Computed values

We ran ωB97X on KAu (potassium auride) in Fm-3m and found that its calculated band gap is 6.15 eV.
When Hf2N (dihafnium nitride) in I4_1/amd (in the Ti2N lattice) is calculated with PBEsol, the calculated band gap is 0.00 eV.
When Ca2Zn3 in P-3m1 is calculated with vdW-DF-cx, the calculated band gap is 0.00 eV.
When Cd3HgSTe3 in Pm is calculated with DD-r2SCANH+SOC, the calculated band gap is 0.91 eV.
When SSeTi in Pmn2_1 (in the SnSSe lattice) is calculated with r2SCAN+rVV10, the calculated band gap is 0.52 eV.
We ran QSGW on zinc blende cadmium sulphide in F-43m (+1.5% [111] uniaxial strain, lateral dimensions fixed) and found that its calculated band gap is 2.58 eV. Experiment gives unstrained CdS (zincblende, F-43m) a band gap of 2.4 eV (300 K, direct).
We ran DD-RSH-CAM on ZnThBr6 in C2/m and found that its calculated band gap is 5.01 eV.
When Ba2Ag2SeTeF2 in P4mm (+3% biaxial strain in the (100) plane, other dimensions held) is calculated with optB88-vdW, the calculated band gap is 1.02 eV.
We ran MS-B86bl on ScSn2Y in Pm and found that its calculated band gap is 0.00 eV.
When LaInSe3 in P21/m (on the lattice of YInSe3) is calculated with DD-RSH-CAM, the calculated band gap is 2.74 eV.
We ran optB86b-vdW on Cd3MgTe4 in P-43m and found that its calculated band gap is 1.01 eV.
When Al3P2As in C222 (at 1.5 GPa) is calculated with r2SCAN0, the calculated band gap is 2.84 eV.
When Hf3S8Ti in C2/m is calculated with DD-RSH-CAM, the calculated band gap is 0.91 eV.
When ZnZr3 in Pm-3m is calculated with r2SCAN, the calculated band gap is 0.00 eV.
We ran DD-r2SCANH on AgInSiTe4 in I-4 and found that its calculated band gap is 2.00 eV.
We ran PBEsol on MoNb2O8 in P1 (+1.6% equibiaxial strain in (001)) and found that its calculated band gap is 2.03 eV.
When Ge5N8Si in F-43m (under biaxial strain of +1.5% in the (111) plane, other dimensions fixed) is calculated with HSE12s, the calculated band gap is 3.21 eV.
When IrNiSb in P4/nmm is calculated with HSEsol, the calculated band gap is 0.00 eV.
When Ag3AsS2Te2 in C2 (in the Ag3SbS2Te2 lattice) is calculated with LDA (remark: doubtful: the gap is so narrow that the bands may be crossed or inverted), the calculated band gap is 0.04 eV.
When TiWSeTe3 in P3m1 is calculated with LDA, the calculated band gap is 0.00 eV.
We ran PBEsol on CoPtGe2Si2 in R-3m (on the lattice of CoNiGe2Si2) and found that its calculated band gap is 0.00 eV.
When Ga2PtRh3 in P-3m1 (in the Rh3NiGa2 lattice) is calculated with MN15-L, the calculated band gap is 0.00 eV.
We ran r2SCAN50 on Al3Ga2InSb6 in P3m1 (-2% equibiaxial strain in (11-20)) and found that its calculated band gap is 2.77 eV.
We ran HSE06 on GeTa3C3Sn in Amm2 and found that its calculated band gap is 0.00 eV.